Computed values

At the DD-PBE0 on HSE06 geometries level, substitutional Hf on the Al site adjacent to substitutional Hf on the Al site in alpha-Al2O3 (charge 0, spin 1, about Ci symmetry, nucleus: Al with 6 O at 1.83 to 1.99 Å, 2.9 Å from the atom with the most spin, mean of 2 alike) (remark: the ground state is unsure; the isotropic part lacks core polarization) shows a ²⁷Al Fermi contact coupling A_iso of 4.12 MHz and a ²⁷Al dipolar hyperfine coupling b (A∥ = a_iso + 2b) of 0.37 MHz.